DFT results

We ran B3PW91 on cesium copper silver arsenide (Cs4CuAgAs2) [C2/m] and found that its theoretical Eg is 2.10 eV. When AgPO3 [R-3] is calculated with HSE, the theoretical Eg is 2.87 eV. When silver gold mercury oxide (Ag3AuHg2O8) [P-1] (+2% strain along [100], no Poisson relaxation) is calculated with HSE, the theoretical Eg is 1.98 eV. We ran GGA-PBEsol on nickel iridium selenide (NiIr2Se4) [C2/m] and found that its theoretical Eg is 0.00 eV. We ran rev-vdW-DF2 on WSbBi [I4/mmm] (+0.8% [001] uniaxial strain) and found that its theoretical Eg is 0.00 eV. We ran MGGAC on ordered Ge0.5Si0.5O2 [Cmmm] and found that its theoretical Eg is 4.72 eV. When intermetallic MnPd4CuGa2 [P4/mmm] (1.5 GPa) is calculated with r²SCAN, the theoretical Eg is 0.00 eV. When intermetallic AuCu4Ag2In2 [C2/m] is calculated with HSE, the theoretical Eg is 0.00 eV. When molybdenum aluminum carbide (Mo3Al2C) [P4132] (-1.6% [111] uniaxial strain) is calculated with SG4, the theoretical Eg is 0.00 eV. Experimentally, unstrained Mo3Al2C (β-Mn type, P4332) has a band gap of 0 eV (a metal, no gap). We ran HSE on silver bismuth oxide (Ag5BiO5) [C2/m] and found that its theoretical Eg is 0.00 eV. We ran r²SCAN on rubidium potassium niobium oxide (Rb2KNb3O9) [P3m1] and found that its theoretical Eg is 2.90 eV. When U4Te3O4 [I4/mmm] (+4.5% [001] uniaxial strain) is calculated with HSE (remark: doubtful), the theoretical Eg is 0.00 eV. When ordered MgS0.25Se0.75 [Pmn21] is calculated with HSE, the theoretical Eg is 3.85 eV. When CsAsS3 [Immm] is calculated with M06-SX, the theoretical Eg is 3.00 eV. When Sr3AsClBr2 [P4/mmm] (ε_biax = -0.5% in the (001) plane) is calculated with LC-ωPBE, the theoretical Eg is 7.09 eV. When BaSr5Au4Zn4As8 [C2/m] (at 1 GPa) is calculated with GGA-PBEsol, the theoretical Eg is 0.00 eV.